When Ca1 Cd1 P1 (C2/m) is calculated with DFT (PBEsol), the formation energy is -0.72 eV per atom.
When C2 Cr1 Mo1 Ta1 V1 (Pm) (superlattice with 1/1 periodicity) is calculated with r²SCAN+rVV10, the formation energy is -0.33 eV per atom.
We ran DFT (PBEsol) on Ga4 S1 Se4 Te1 (Imm2) (superlattice with 1/1 periodicity) and found that its formation energy is -0.52 eV per atom.
When N2 Ra1 (C2/c) is calculated with HSE06 hybrid DFT (remark: doubtful: it includes the strain energy of another functional's geometry), the formation energy is -0.28 eV per atom.
When Cu2 Hg1 S2 Sb1 Se2 (Fmm2) (superlattice with 1/1 periodicity) is calculated with PET-MAD-S 1.6 (machine-learned potential), the formation energy is -0.21 eV per atom.
When D022 TaAl3 (I4/mmm) is calculated with MS-PBEl, the formation energy is -0.31 eV per atom. In the lab, it shows a formation enthalpy of -26.1 kcal/mol (298 K).
When Mo3 Nb2 Ti1 (Cmmm) is calculated with OFR2 (remark: doubtful: it includes the strain energy of another functional's geometry), the formation energy is -0.10 eV per atom.
We ran WC on Co1 Ge4 La2 Pd1 Si2 (P4mm) (superlattice with 2/2 periodicity) (remark: doubtful: it includes the strain energy of another functional's geometry) and found that its formation energy is -0.69 eV per atom.